Simulation summary

B20 ruthenium monosilicide, neutral vacancy on the Si sublattice (V_Si), simulation box of 32 atoms by LDA -> mean outward shift of the defect site's first shell of neighbours -0.042 Å, largest shift of a host atom 0.106 Å
1T-platinum diselenide [P-3m1, No. 164], sheet, 3-layer by PBE (remark: doubtful) -> density of states within about 0.2 eV of the Fermi level 0.156 states/eV per atom
WMoSeTe3 [P-3m1], Cl substituting for Te (site 2 of 3), 1 in 18 by optB88-vdW -> calculated gap between filled and empty levels 0.000 eV
nickel carbonate (NiCO₃) [R-3c, No. 167], neutral vacancy on the Ni sublattice (V_Ni), 30-atom simulation cell, with respect to the elemental phases by r2SCAN (remark: doubtful: it includes the strain energy of another functional's geometry) -> defect formation energy 4.63 eV
C54-titanium disilicide, neutral interstitial N atom (Nᵢ), biaxially strained by -3% in the (010) plane, supercell of 36 atoms, silicon-rich by PBE -> defect formation energy 1.64 eV
Heusler TiCo2Mn [Fm-3m], (110) surface, 6.2 Å film by r2SCAN (remark: doubtful) -> work function 4.50 eV
TaRe [Cmmm, No. 65] by LDA -> density of states within about 0.4 eV of the Fermi level 0.536 states/eV per atom
L12 NbRu₃ [Pm-3m, No. 221], (111) face, t_film = 6.7 Å by PBE -> work function 4.69 eV
Ru₃Ir [Imm2, No. 44], (100) face, t_film = 6.7 Å by PBE (remark: doubtful: it includes the strain energy of another functional's geometry) -> surface energy 3.42 J/m²
FeCo4 [I4/mmm], (110) surface, 7.1 Å film by PBE -> density of states within about 0.2 eV of the Fermi level 1.155 states/eV per atom, spin polarisation near the Fermi level -72.62 %, largest spin moment on one atom 2.901 μB
Ta2Nb5WC2N6 [I4mm] by PET-OMAD-S (machine-learned potential) -> volume 10.6 Å³ per atom
CoPt2Ni [Pmmm], (110) surface, 8.7 Å film by PBEsol (remark: doubtful: it includes the strain energy of another functional's geometry) -> surface energy 2.05 J/m²
Zr₄AgCu [C2/m, No. 12], (100) face, t_film = 22.7 Å by r2SCAN (remark: doubtful: it includes the strain energy of another functional's geometry) -> surface energy 2.31 J/m²
Hf₂NbTa₂C₅ [Imm2, No. 44] by PET-MAD-S 1.6 (machine-learned potential) -> volume 11.6 Å³ per atom
m-hafnium oxide, (010) face, t_film = 5.2 Å by PBE (remark: doubtful: it includes the strain energy of another functional's geometry) -> surface energy 2.51 J/m²
TaNbMo₂Al₁₂ [Pmmm, No. 47], neutral vacancy on the Al sublattice (V_Al) (site 2 of 6), 32-atom simulation cell, with respect to the elemental phases by r2SCAN -> defect formation energy 1.09 eV
Hg₂ZnTe₃ [C2, No. 5] by RPBE+U -> calculated widest gap near the Fermi level 0.630 eV, calculated gap between filled and empty levels 0.630 eV
PbGeSSe [Pmn2₁, No. 31] by PET-OMAD-S (machine-learned potential) -> energy of formation -0.38 eV per atom
iron vanadate-II by PBE (remark: not the ground state) -> net moment 0.83 μB per atom
WMoO₆ [Pc, No. 7], W-site vanadium, sublattice concentration 1/4 by PBEsol (remark: doubtful: the cells may differ in a second way, such as a distortion that only some of them made, so their differences needn't come from the stated change) -> lattice constant a 5.458 Å, lattice constant b 5.497 Å, lattice constant c 7.378 Å, mean distance from the doped site to its 6 nearest neighbours 1.917 Å, change in volume per atom 2.725 %
MgZnSSe [R3m], (11-20) surface, 8.1 Å film by HSE06@PBE -> electron affinity 3.24 eV
Si5GeN8 [Pm] by PBEsol -> density 3.581 g/cm³, mean distance to the nearest neighbour 1.742 Å, lattice constant a 7.677 Å, lattice constant b 2.938 Å, lattice constant c 7.701 Å, β of the conventional cell 119.8 °
zinc telluride (ZnTe), Te-site As (As_Te), sublattice concentration 1/16 by PBEsol -> lattice constant a 6.035 Å, mean distance from the doped site to its 4 nearest neighbours 2.397 Å, change in volume per atom -1.687 %
Zn₃SeTe₂ [P3m1, No. 156], neutral Se on the Te site (Se_Te) (site 2 of 4), simulation box of 36 atoms by PBEsol -> mean outward shift of the defect site's first shell of neighbours -0.132 Å, largest shift of a host atom 0.135 Å
ZrSSe, neutral Se vacancy in a sheet, 36-atom cell by PBEsol (remark: doubtful) -> net spin moment of the cell 0.481 μB, largest spin moment on one atom 0.033 μB
hafnon (hafnium silicate), (110) face, t_film = 7.0 Å by PBEsol -> electron affinity 3.56 eV
Bi₄PO₄Cl [C2/m, No. 12] by PBEsol -> bulk modulus 62 GPa
Co₂InSb [C2/m, No. 12], (100) face, t_film = 12.1 Å by MACE-MPA-0 (machine-learned potential) -> surface energy 1.06 J/m²
Al2PAs [Pmn21] by PBEsol -> bulk modulus 79 GPa
CoAl₆ [I4/mmm, No. 139], (100) face, t_film = 5.6 Å by SevenNet-l3i5 (machine-learned potential) -> surface energy 1.02 J/m²
Hf₂VNbN₄ [Pmm2, No. 25] by PBEsol -> volume 10.4 Å³ per atom
Ge2N2O [Cm], P substituting for O, 1 in 6 by PBE (remark: doubtful: it includes the strain energy of another functional's geometry) -> substitution energy 4.27 eV